First-principles data

When Au (space group Im3̄m) is calculated with PBEsol+D3, the mean density of states in a window of roughly ±0.4 eV centred on EF is 0.276 states/eV per atom.

We ran r2SCAN+rVV10 on TiNaS₂ (space group P3̄m1) and found that its mean density of states in a window of roughly ±0.4 eV centred on EF is 0.552 states/eV per atom.